DFT results

clean C54 TiSi2(001) versus amorphous SiO2 with 4.1 OH groups per nm², initial uptake of MoCl5 after the inhibitor pyridine (100 Pa; a full layer wherever it stays), precursor at 10 Pa | transition-state theory on r2SCAN+rVV10 (no better than guessing on published processes) (remark: this method missed its lab check on sticking probabilities; first steps on ideal surfaces, not a film's selectivity; one patch of a glass that a learned potential made; the slab has a lower form; this approach missed its lab check on selectivity; uptake on SiO2 may be too low; uptake on TiSi2(001) is rough) | decimal log of the ratio of uptake rates on TiSi2(001) and on SiO2 at 250 °C 1.0 | decimal log of the ratio of uptake rates on TiSi2(001) and on SiO2 at 400 °C 1.8